DFT results

[LAK on r2SCAN geometries] amorphous In₂O₃ (a-In₂O₃), O atom (bonded to 4 In; 3.63 Å from the defect) at interstitial H (charge -1; as a hydroxyl; nearest metals In at 2.6 Å, In at 2.7 Å, In at 3.0 Å, In at 3.1 Å and In at 3.2 Å) (remark: such values missed their lab check; a learned potential made the glass; it may ionize in a larger cell; metals trap two of the electrons, and in HSE06 such forms are almost never as stable as charge +1; includes a lasting rearrangement of the glass): ¹⁷O QCC (C_Q) = -1.33 MHz
[HSE06 on r2SCAN geometries] non-crystalline In–Ga–Zn oxide with [In]:[Ga]:[Zn] = 1:1:4, O atom (bonded to 4 Zn; 4.00 Å from the defect) at interstitial H (charge -1; as a hydroxyl; nearest metals Zn at 2.5 Å, In at 2.5 Å, Zn at 2.6 Å, Zn at 2.6 Å and In at 2.7 Å) (remark: such values missed their lab check; a learned potential made the glass; it may ionize in a larger cell; metals trap two of the electrons, and in HSE06 such forms are almost never as stable as charge +1; includes a lasting rearrangement of the glass; the sign means little, as η is near 1): ¹⁷O QCC (C_Q) = -2.37 MHz
[r2SCAN] a-InGaZnO₄ obtained at a quenching rate of 270 K ps⁻¹, O atom (bonded to 1 In, 1 Ga and 1 Zn at 1.83 to 2.07 Å) (the lower in coupling of 2 such), defect-free, melt-quenched sample 1 (remark: such values missed their lab check; a learned potential made the glass): ¹⁷O QCC (C_Q) = -5.73 MHz, EFG asymmetry parameter η = 0.81
[LAK on r2SCAN geometries] non-crystalline In–Ga–Zn oxide with [In]:[Ga]:[Zn] = 10:1:1, O atom (bonded to 2 In and 1 Ga; 3.97 Å from the defect) at interstitial H (charge -1; as a hydroxyl; nearest metals In at 2.6 Å, In at 2.6 Å, In at 2.6 Å, In at 2.7 Å and In at 3.4 Å) (remark: such values missed their lab check; a learned potential made the glass; it may ionize in a larger cell; metals trap two of the electrons, and in HSE06 such forms are almost never as stable as charge +1): ¹⁷O QCC (C_Q) = 4.24 MHz
[HSE06 on r2SCAN geometries] non-crystalline In–Ga–Zn oxide with [In]:[Ga]:[Zn] = 1:3:2, O atom (bonded to 1 Ga and 2 Zn; 3.77 Å from the defect) at an O vacancy holding two H (charge +2; as one H on metal and a hydroxyl; the missing O was bonded to 2 Ga and 1 Zn; nearest metals Ga at 1.9 Å, Ga at 2.0 Å, Zn at 2.9 Å, Ga at 3.3 Å and Ga at 3.3 Å) (remark: such values missed their lab check; a learned potential made the glass): ¹⁷O QCC (C_Q) = 5.36 MHz
[HSE06 on r2SCAN geometries] amorphous In-Ga-Zn oxide (In:Ga:Zn = 3:1:2), O atom (bonded to 3 In; 3.55 Å from the defect) at an O vacancy (charge 0; the missing O was bonded to 2 In and 1 Ga; nearest metals In at 1.7 Å, In at 2.3 Å, Ga at 2.4 Å, Ga at 3.1 Å and Zn at 3.5 Å) (remark: such values missed their lab check; a learned potential made the glass; it may ionize in a larger cell): ¹⁷O QCC (C_Q) = 6.31 MHz
[LAK on r2SCAN geometries] gallium zinc oxide (amorphous, 5 Ga per 1 Zn), O atom (bonded to 3 Ga; 2.93 Å from the defect) at an O vacancy (charge 0; the missing O was bonded to 2 Ga and 1 Zn; nearest metals Ga at 1.6 Å, Ga at 1.8 Å, Zn at 2.5 Å, Ga at 3.0 Å and Ga at 3.3 Å) (remark: such values missed their lab check; a learned potential made the glass): ¹⁷O QCC (C_Q) = 5.85 MHz
[HSE06 on r2SCAN geometries] gallium zinc oxide (amorphous, 1 Ga per 5 Zn), O atom (bonded to 1 Ga and 2 Zn; to 4 Zn without the defect; 2.33 Å from the defect) at an O vacancy holding two H (charge +2; as one H on metal and a hydroxyl; the missing O was bonded to 2 Ga and 1 Zn; nearest metals Ga at 1.4 Å, Zn at 1.9 Å, Ga at 2.3 Å, Zn at 3.6 Å and Zn at 3.6 Å) (remark: such values missed their lab check; a learned potential made the glass; includes a lasting rearrangement of the glass; the sign means little, as η is near 1): ¹⁷O QCC (C_Q) = 5.20 MHz
[LAK on r2SCAN geometries] amorphous In-Ga-Zn oxide (In:Ga:Zn = 3:2:1), O atom (bonded to 3 In and 1 Ga; 2.65 Å from the defect) at interstitial H (charge -1; as H on metal; nearest metals In at 1.9 Å, In at 2.0 Å, Ga at 2.8 Å, Ga at 3.0 Å and In at 3.5 Å) (remark: such values missed their lab check; a learned potential made the glass; the structure isn't a minimum in HSE06; usually not the lowest form at this charge): ¹⁷O QCC (C_Q) = -1.78 MHz
[LAK on r2SCAN geometries] non-crystalline In–Ga–Zn oxide with [In]:[Ga]:[Zn] = 5:1:3, O atom (bonded to 2 In and 2 Zn at 1.95 to 2.19 Å) (the lower in coupling of 2 such), defect-free, melt-quenched sample 2 (remark: such values missed their lab check; a learned potential made the glass): ¹⁷O QCC (C_Q) = -1.43 MHz
[r2SCAN] gallium zinc oxide (amorphous, 2 Ga per 1 Zn), O atom (bonded to 2 Ga and 2 Zn at 1.90 to 2.16 Å), defect-free, melt-quenched sample 1 (remark: such values missed their lab check; a learned potential made the glass): ¹⁷O QCC (C_Q) = 4.20 MHz, EFG asymmetry parameter η = 0.79
[r2SCAN with semicore states] indium gallium oxide (amorphous, 1 In per 1 Ga), O atom (bonded to 3 Ga at 1.86 to 1.89 Å), defect-free, melt-quenched sample 4 (remark: such values missed their lab check; a learned potential made the glass): ¹⁷O QCC (C_Q) = 6.21 MHz
[LAK on r2SCAN geometries] amorphous In-Ga-Zn oxide (In:Ga:Zn = 1:4:1), O atom (bonded to 1 In and 3 Ga; 2.97 Å from the defect) at an O vacancy holding one H (charge +1; as H on metal; the missing O was bonded to 1 In and 2 Ga; nearest metals Ga at 1.9 Å, In at 2.5 Å, Ga at 2.9 Å, Ga at 2.9 Å and Ga at 3.3 Å) (remark: such values missed their lab check; a learned potential made the glass; the sign means little, as η is near 1): ¹⁷O QCC (C_Q) = 2.04 MHz
[r2SCAN] amorphous In-Ga-Zn oxide (In:Ga:Zn = 2:3:1), O atom (bonded to 3 In and 1 Ga at 1.94 to 2.33 Å), defect-free, quenched sample 2 (remark: such values missed their lab check; a learned potential made the glass; the sign means little, as η is near 1): ¹⁷O QCC (C_Q) = -2.11 MHz, EFG asymmetry parameter η = 0.91
[HSE06 on r2SCAN geometries] non-crystalline In–Ga–Zn oxide with [In]:[Ga]:[Zn] = 1:3:6, O atom (bonded to 1 In, 2 Ga and 1 Zn; 2.89 Å from the defect) at an O vacancy (charge 0; the missing O was bonded to 1 Ga and 2 Zn; nearest metals Zn at 1.6 Å, Ga at 1.6 Å, Zn at 2.2 Å, Zn at 2.6 Å and Ga at 3.3 Å) (remark: such values missed their lab check; a learned potential made the glass): ¹⁷O QCC (C_Q) = 3.77 MHz
[HSE06 on r2SCAN geometries] gallium zinc oxide (amorphous, 1 Ga per 2 Zn), O atom (bonded to 1 Ga and 2 Zn; 2.85 Å from the defect) at an O vacancy holding two H (charge +2; as one H on metal and a hydroxyl; the missing O was bonded to 2 Ga and 1 Zn; nearest metals Ga at 1.8 Å, Ga at 1.9 Å, Zn at 2.3 Å, Zn at 2.7 Å and Zn at 3.6 Å) (remark: such values missed their lab check; a learned potential made the glass): ¹⁷O QCC (C_Q) = 5.83 MHz
[LAK on r2SCAN geometries] non-crystalline In–Ga–Zn oxide with [In]:[Ga]:[Zn] = 5:1:6, O atom (bonded to 1 Ga and 3 Zn; 2.48 Å from the defect) at an O vacancy (charge +2; the missing O was bonded to 2 In and 1 Ga; nearest metals In at 2.2 Å, Ga at 2.5 Å, Zn at 3.2 Å, Zn at 3.3 Å and In at 3.3 Å) (remark: such values missed their lab check; a learned potential made the glass; includes a lasting rearrangement of the glass): ¹⁷O QCC (C_Q) = 3.46 MHz
[HSE06 on r2SCAN geometries] indium zinc oxide (amorphous, 1 In per 1 Zn), O atom (bonded to 1 In and 2 Zn at 1.90 to 2.08 Å), defect-free, melt-quenched sample 4 (remark: such values missed their lab check; a learned potential made the glass): ¹⁷O QCC (C_Q) = 4.40 MHz
[HSE06 on r2SCAN geometries] non-crystalline In–Ga–Zn oxide with [In]:[Ga]:[Zn] = 3:1:1, O atom (bonded to 4 In at 2.05 to 2.32 Å), defect-free, melt-quenched sample 1 (remark: such values missed their lab check; a learned potential made the glass): ¹⁷O QCC (C_Q) = 1.26 MHz
[LAK on r2SCAN geometries] amorphous Ga₂O₃ (a-Ga₂O₃), O atom (bonded to 3 Ga; 3.01 Å from the defect) at an O vacancy holding one H (charge -1; as H on metal; the missing O was bonded to 3 Ga; nearest metals Ga at 1.6 Å, Ga at 1.6 Å, Ga at 2.1 Å, Ga at 3.3 Å and Ga at 3.4 Å) (remark: such values missed their lab check; a learned potential made the glass; metals trap two of the electrons, and in HSE06 such forms are almost never as stable as charge +1): ¹⁷O QCC (C_Q) = 3.92 MHz
[LAK on r2SCAN geometries] non-crystalline In–Ga–Zn oxide with [In]:[Ga]:[Zn] = 1:1:2, O atom (bonded to 1 In, 1 Ga and 1 Zn; 2.66 Å from the defect) at interstitial H (charge -1; as H on metal; nearest metals Zn at 1.7 Å, Zn at 1.7 Å, Ga at 2.5 Å, Zn at 3.0 Å and Ga at 3.2 Å) (remark: such values missed their lab check; a learned potential made the glass; usually not the lowest form at this charge): ¹⁷O QCC (C_Q) = 4.84 MHz
[r2SCAN] gallium zinc oxide (amorphous, 1 Ga per 1 Zn), O atom (bonded to 1 Ga and 3 Zn; 2.75 Å from the defect) at interstitial H (charge -1; as a hydroxyl; nearest metals Ga at 2.2 Å, Ga at 2.4 Å, Zn at 2.4 Å, Zn at 2.6 Å and Zn at 2.7 Å) (remark: such values missed their lab check; a learned potential made the glass; metals trap two of the electrons, and in HSE06 such forms are almost never as stable as charge +1; includes a lasting rearrangement of the glass): ¹⁷O QCC (C_Q) = -2.68 MHz, EFG asymmetry parameter η = 0.59
[HSE06 on r2SCAN geometries] indium zinc oxide (amorphous, 1 In per 3 Zn), O atom (bonded to 1 In and 3 Zn at 1.96 to 2.14 Å), defect-free, melt-quenched sample 2 (remark: such values missed their lab check; a learned potential made the glass): ¹⁷O QCC (C_Q) = -1.38 MHz
[HSE06 on r2SCAN geometries] non-crystalline In–Ga–Zn oxide with [In]:[Ga]:[Zn] = 1:2:1, O atom (bonded to 2 Ga and 1 Zn; 3.22 Å from the defect) at an O vacancy holding two H (charge +2; as one H on metal and a hydroxyl; the missing O was bonded to 1 Ga and 3 Zn; nearest metals Zn at 1.8 Å, Zn at 1.9 Å, Zn at 2.1 Å, Ga at 2.4 Å and In at 3.4 Å) (remark: such values missed their lab check; a learned potential made the glass): ¹⁷O QCC (C_Q) = 5.19 MHz